Calculated properties

RPBE ΔSCF on r²SCAN+rVV10 geometries gives a surface Ta atom (bonded to 5 N, and to F of the adsorbate; 0.5 Å below the adsorbate-free surface's top heavy atom; one of 2 alike) beside reacted CF4 (split into CF2 (on Ta) and 2 × F (on Ta)) on TaN(100) (cubic, clean, distorted) (areal coverage of 0.65 per square nanometer) (remark: its lab check passed, but had no case like this; the thin slab distorts; the surface is metastable, as it has a lower form; the slab is probably too thin, so it may be 0.4 eV off; other products may be lower) a binding energy offset of the tantalum 4f7/2 photoemission peak from the substrate's own peak of 0.26 eV.

PBEsol ΔSCF on r²SCAN+rVV10 geometries gives a Ta atom (in C2H5Cl3Ta; bonded to C and 3 Cl, and to 2 O of the surface) of the adsorbed product of the step O-TaCl4* + BEt3 → O-TaEtCl3* + BEt2Cl (earlier: TaCl5 binds at O-H and loses Cl as HCl) on OH-terminated α-cristobalite SiO2(101) bearing 4.9 single Si–OH groups per square nanometer (areal coverage of 0.61 per square nanometer) (remark: not checked against measurements; the product may have lower forms; less sure for a transition metal in a compound) a Ta 4f7/2 XPS peak shift in binding energy, referenced to Ta with 5 bonded Cl neighbours in TaCl5 vapour of -1.16 eV.